{"formula": "(11-20) ScZrCu4Ga2 surface", "sg": "P-6m2, #187", "case": "8.3 Å film", "xc": "r2SCAN", "DOS within ~0.2 eV of E_F [states/eV per atom]": 0.729}